Computed values

At the r²SCAN level, ordered CdTe₀.₂Se₀.₈(001) surface (I4̄m2) shows a surface formation energy of 0.41 J m-2. At the r²SCAN level, Ba₃InO(110) surface (Pm3̄m) shows a surface formation energy of 0.47 J m-2. At the r²SCAN+U+rVV10 level, MnTiO₃-I(101̄4) surface shows a surface formation energy of 1.18 J m-2. At the RPBE level, the (401) surface of TlAs (C2/m) shows a surface formation energy of 0.03 J m-2. At the r²SCAN+rVV10 level, BaCaBi₃(301) surface (Pnna) shows a surface formation energy of 0.58 J m-2. According to r²SCAN, Fe₈AuSe₁₅(1̄11) surface (P1) has a surface formation energy of 0.31 J m-2. At the r²SCAN level, ScO₂(111̄) surface (C2/m) shows a surface formation energy of 1.02 J m-2. At the r²SCAN level, Sc₄AgIn₃(104) surface (P4/mmm) shows a surface formation energy of 1.09 J m-2. According to r²SCAN, GdNi₂Sn(210) surface (Fm3̄m) has a surface formation energy of 1.19 J m-2. At the r²SCAN level, Ti₄PdZn(001) surface (P4/mmm) shows a surface formation energy of 1.85 J m-2. According to r²SCAN+U, Al₂MoO₆(211) surface (P4₂/mnm) has a surface formation energy of 1.03 J m-2. According to r²SCAN, the (023) surface of Fe13Ge2 (P-1) has a surface formation energy of 2.17 J m-2. At the r²SCAN level, Sr₃Ga₅(101̄0) surface (P6₃/mmc) shows a surface formation energy of 0.75 J m-2. According to r²SCAN, the (111) surface of Cd2Sb2O7 (Fd-3m) (remark: may be polar) has a surface formation energy of 1.60 J m-2. According to r²SCAN, the (001) surface of Hf7Cu10 (Cmce) has a surface formation energy of 2.03 J m-2. According to r²SCAN, Hf₆PtAl₂(202̄1) surface (P6̄2m) has a surface formation energy of 2.05 J m-2. According to r²SCAN, NaBC₄N₄(221) surface (Fd3̄m) has a surface formation energy of 0.21 J m-2. At the r²SCAN level, the (21-30) surface of Co6Si2B (P-62m) shows a surface formation energy of 2.43 J m-2. At the r²SCAN+rVV10 level, the (001) surface of NpAs2 (P4/nmm) shows a surface formation energy of 0.97 J m-2. According to r²SCAN, the (111) surface of Ti3MnB4 (Pmmm) has a surface formation energy of 2.94 J m-2. At the r²SCAN+D4 level, the (001) surface of ZrTe3 (P21/m) shows a surface formation energy of 0.15 J m-2. At the r²SCAN level, Ba₃CdNb₂O₉(011̄2) surface (P3̄m1) (remark: may be polar) shows a surface formation energy of 1.25 J m-2. According to r²SCAN, the (103) surface of AgCuZnSiTe4 (I-4) has a surface formation energy of 0.41 J m-2. At the PBEsol level, Ti₃N₂(112̄0) surface (R3̄c) shows a surface formation energy of 2.85 J m-2. According to r²SCAN, LaAlH₆(112̄0) surface (R3̄m) has a surface formation energy of 0.52 J m-2. According to r²SCAN+U, SrMg₂₄Zn₃Ni₄O₃₂(103) surface (I4/mmm) (remark: perhaps lowered by a distortion) has a surface formation energy of 1.36 J m-2. At the r²SCAN level, Ga₈As₇N(331) surface (F4̄3m) shows a surface formation energy of 0.78 J m-2. At the r²SCAN level, Hf₂Ni₆Pt(130) surface (C2/m) (treated as non-magnetic) shows a surface formation energy of 2.17 J m-2. According to r²SCAN, MoCr₇(213̄1) surface (R3̄m) has a surface formation energy of 2.76 J m-2. At the r²SCAN level, ZrTi₂Co₃(110) surface (P4/mmm) shows a surface formation energy of 2.10 J m-2. According to r²SCAN, ZrMnIr(100) surface (Imma) has a surface formation energy of 2.24 J m-2. According to r²SCAN+rVV10, KErTe₂(101̄7) surface (R3̄m) has a surface formation energy of 0.47 J m-2.